{"compound": "KNbO3", "space_group": "No. 221", "method": "PW91", "theoretical band gap [eV]": 1.6}
{"compound": "GaAlSb2", "space_group": "No. 156", "system": "neutral aluminum on the gallium site (Al_{Ga}), 36-atom supercell, elemental reference states", "method": "GGA-PBEsol", "defect formation energy [eV]": 0.0}
{"compound": "Al4HfZrC5", "space_group": "R3m", "system": "neutral C vacancy (site 1 of 5), 33-atom cell, from the pure elements", "method": "GGA-PBEsol", "defect formation energy [eV]": 0.9}
{"compound": "(1 0 0) Ga2AlP3 surface", "space_group": "No. 119", "system": "7.7-Å-thick slab", "method": "GGA-PBEsol", "theoretical band gap [eV]": 1.2}
{"compound": "portlandite (CaH2O2)", "system": "ultrathin sheet, number of layers: 2", "method": "HSE06@PBE", "theoretical band gap [eV]": 5.4}
{"compound": "VWS2Se2", "system": "Fe substituting for W in a sheet, 16.7% Fe", "method": "vdW-DF2", "remark": "doubtful", "density of states within about 0.4 eV of the Fermi level [states/eV per atom]": 0.392}
{"compound": "ScCuSi", "space_group": "P-62m", "method": "GGA-PBEsol", "density of states within about 0.2 eV of the Fermi level [states/eV per atom]": 0.200}
{"compound": "LiNbO3-type LiTaO3", "system": "neutral oxygen vacancy defect (Vac_{O}), 40-atom supercell, elemental reference states", "method": "GGA-PBEsol", "defect formation energy [eV]": 6.6}
{"compound": "GaAl2Sb2As", "space_group": "Imm2", "system": "(100) surface, 8.6 Å film", "method": "r²SCAN", "theoretical band gap [eV]": 1.2}
{"compound": "(1 0 0) CoCu2 surface", "space_group": "No. 139", "system": "3.7-Å-thick slab", "method": "GGA-PBE", "surface energy [J/m²]": 2.2}
{"compound": "(11-20) CdZn4Te5 surface", "space_group": "No. 160", "system": "6.5-Å-thick slab", "method": "GGA-PBEsol", "mean distance to the nearest neighbour [Å]": 2.612, "distance between the film's outermost nuclei [Å]": 5.072, "shortest distance between two atoms [Å]": 2.577}
{"compound": "W2S3Te", "space_group": "No. 31", "system": "ultrathin sheet, number of layers: 2", "method": "HSE06@PBE", "theoretical band gap [eV]": 1.2}